With r2SCAN ΔSCF on r2SCAN+rVV10 geometries, we obtain for a surface Zn atom (bonded to 3 O, and to N of the adsorbate; 0.1 Å below the adsorbate-free surface's top heavy atom) beside the adsorbed product of the step SiH(NMe2)3 → SiH(NMe2)2* + NMe2* on bare wurtzite ZnO(10-10) (coverage 0.75 per nm²) (remark: its lab check passed, but had no case like this; its calibration, in a metal, may not carry over; the product may have lower forms) an EB(Zn 2p3/2) (adsorbate-free surface E_vac = 0, calibrated to one experimental line) of 1027.20 eV.